DFT results

Q: What does DFT (PBE) give for the (100) facet of HfTiGeSi3 (space group #5) (8.7 Å film)?
A: The work function Φ is 4.10 eV.

Task: estimate the PBE0@PBE result for the (010) surface of GeSiO4 (space group Cmmm) (12.3 Å film).
Answer: computed band gap 4.99 eV

Q: What does PBE+D3(BJ) give for Y2BNBr2 (space group #8)?
A: The average volume per atom is 21.5 Å3/atom.

Task: estimate the DFT (PBE) result for a neutral Al vacancy (next to 6 Al and 6 Nb) in NbWAlC (space group P-6m2) (32-atom cell).
Answer: N(E) within ~0.4 eV of E_F 0.485 states/eV per atom